Computed values

AgCuAl<sub>2</sub>S<sub>4</sub> [I-42m], 15 GPa / DFT-HSE06 / change in volume: -13.12 %
NiAgCu2 [P2/m], +2% biaxial strain in the (100) plane / DFT-r2SCAN / lattice constant a: 4.419 Å / lattice constant b: 2.721 Å / lattice constant c: 4.583 Å / density: 9.376 g/cm³ / mean distance to the nearest neighbour: 2.594 Å / shortest distance from Ni to its first shell of neighbours: 2.594 Å
HgMgSeTe [R3m] / vdW-DF-cx / lowest optical phonon at the zone centre (negative if imaginary): 18.74 cm⁻¹
CaLaFe<sub>4</sub>Pb<sub>4</sub> [P4/mmm] / MS-PBEl / net moment: 1.11 μB per atom
K<sub>2</sub>Cu<sub>2</sub>STe [Amm2] / SCAN / computed band gap: 1.54 eV
Ta3O8 [Pmma], +0.75% uniaxial strain along [010] / DFT-PBEsol / density of states within about 0.4 eV of the Fermi level: 0.430 states/eV per atom / energy relative to the unstrained cell: 1.433 meV/atom / uniaxial stress, positive in tension: 4.415 GPa
TlFeSe2 [C2/m], -3% uniaxial strain along [010], other dimensions held / DFT-r2SCAN (remark: not the ground state; doubtful) / density of states within about 0.2 eV of the Fermi level: 0.711 states/eV per atom / energy relative to the unstrained cell: 7.856 meV/atom / uniaxial stress, positive in tension: -3.481 GPa
C<sub>11</sub>H<sub>8</sub>BrN<sub>3</sub>O [P-1] / r2SCAN+D3(BJ) (remark: doubtful) / hole mass (harmonic mean over directions): 2.495 m_e
Ag2ZrSe3 [Cmc21] / DFT-r2SCAN (remark: doubtful: it includes the strain energy of another functional's geometry) / energy of formation: -0.71 eV per atom
Be3CdHg3S7 [R3m] / SevenNet-0 (machine-learned potential) / volume: 21.2 Å³ per atom
C<sub>4</sub>H<sub>10</sub>Cl<sub>2</sub>N<sub>10</sub>Zn [C2/c] / DFT (LDA) / computed smallest direct gap: 4.251 eV
Ca<sub>3</sub>Bi<sub>2</sub> [R-3c] / DFT-PBEsol / energy of formation: -0.79 eV per atom [observed: Ca3Bi2 (phase not stated): formation enthalpy -528 kJ/mol]
Cu<sub>5</sub>PtNi<sub>2</sub> [I4/mmm] / rev-vdW-DF2 / energy of formation: -0.04 eV per atom
La2SiBr2 [P-3m1] / rev-vdW-DF2 (remark: doubtful: the gap is so narrow that the bands may be inverted) / mean electron mass: 0.27 electron masses
trigonal SrTiP2O8 [No. 164] / LDA+U / computed smallest direct gap: 2.588 eV
Cu<sub>7</sub>In [Fm-3m] / GFN1-xTB (tight binding) / bulk modulus: 78 GPa